{"compound": "a-InGaZnO4 cooled at a rate of 270 × 10¹² K/s", "system": "O atom (bonded to 2 In and 2 Zn; 2.56 Å from the defect) at interstitial H (charge +1; as a hydroxyl; nearest metals In at 2.6 Å, In at 2.7 Å, In at 2.8 Å, Ga at 2.8 Å and Zn at 2.9 Å)", "method": "DFT-r2SCAN", "remark": "such values missed their lab check; a learned potential made the glass; includes a lasting rearrangement of the glass", "quadrupole coupling C_Q of ¹⁷O [MHz]": 3.30, "field-gradient asymmetry η": 0.72}